First-principles data

β-gallia (C2/m, no. 12), defect pair of Ga-site Li and an interstitial Li atom, charge 0, spin 1/2, on the Ga site with 4 O at a mean 1.84 Å, about C1 symmetry, nucleus: Li with 3 O at 1.79 to 1.95 Å, 1 Li at 2.24 Å and 1 Ga at 2.49 Å, part of the defect, 3.14 Å from the atom with the most spin | HSE06 (remark: a lower, rearranged state exists; the sign means little, as η is near 1) | ⁷Li quadrupole coupling constant (QCC): 0.33 MHz | nuclear quadrupole coupling asymmetry η: 0.92
monoclinic HfO₂(1̄11) with oxygen replaced by sulfur at 5.3 per nm², starting from the clean surface, recoil ejection of HfS3 from the surface, HfS₃ incl. shared ligands, outward surface-normal kick, 3 Hf-O, 5 S-Hf surface bonds, Hf 1.44 Å below the top atom, 1.31 nm² cell, 0 K | r2SCAN molecular dynamics (remark: not checked against measurements; may be off, as the trajectory didn't conserve energy well; the threshold for a recoil of one of its atoms alone could be quite different) | recoil ejection threshold for Hf leaving as HfS₂: 16.8 eV
h-BN (P63/mmc), C on N's site next to a vacancy of N, at the measured lattice, charge +1, spin 1/2, about Cs symmetry, nucleus: B with 2 N at 1.43 to 1.44 Å and 1 C at 1.54 Å, 1.54 Å from the atom with the most spin | PBEsol on HSE06 geometries | isotropic ¹¹B hyperfine coupling constant: -13.6 MHz | A_dip(¹¹B) (A∥ = A_iso + 2A_dip): -1.47 MHz | ¹¹B quadrupolar coupling constant CQ: 3.74 MHz | net spin within the atom's Voronoi cell: 0.025 electrons
gas-phase reaction TiCpCl3 → TiCpCl2 + Cl | PBE0-D3(BJ) | ΔS_rxn at 298 K and 1 bar: 141 J/(mol K)